Computed values

GLLB-SC gives tetragonal CuGaI$_4$ [I$\bar{4}$, #82] (biaxially strained by +1.5% in the (001) plane) a hole mass (harmonic mean over directions) of 0.699 m_e.

GFN1-xTB (tight binding) predicts that monoclinic WSSe [Cm, #8] (under uniaxial strain of +3% in the [010] direction) has a hole mass (harmonic mean over directions) of 0.588 m_e, an energy relative to the unstrained cell of 8.546 meV/atom and a uniaxial stress, positive in tension of 4.938 GPa.